{"compound": "interstitial O near the a-SiO2/a-InGaZnO4 interface", "system": "4.7 Å into the amorphous InGaZnO4 from interface 1, bonded to 1 In + 1 O + 1 Zn at charge +2, bonded to 1 Ga + 1 In + 1 Zn at charge -2", "method": "DFT-HSE06", "remark": "one site in one model; shallow levels aren't counted; its depth differs with its charge", "thermodynamically stable charge state with E_F at the valence band maximum of amorphous InGaZnO4 [e]": 2, "thermodynamically stable charge state for E_F at the a-InGaZnO4 CBM [e]": -2}